At the DFT-r2SCAN level, ScTa3Fe8 (space group #160) shows a formation energy of -0.10 eV per atom. According to DFT-r2SCAN, Cs2YF5 (space group #123) has a hole mass (in the ab plane) of 24 m_e and a hole mass (along c) of 45 m_e.